Computed values

According to r2SCAN+rVV10, Ga$_2$SbTe$_4$ (P4/nnc) has an occupied Sb 5p band center relative to the valence band maximum of -3.05 eV, an electron occupation of the 5s subshell per tellurium atom of 1.8, an occupied Te 5s band center relative to the valence band maximum of -10.87 eV, an electron occupation of the 5p subshell per tellurium atom of 4.2 and an occupied Te 5p band center relative to the valence band maximum of -2.48 eV.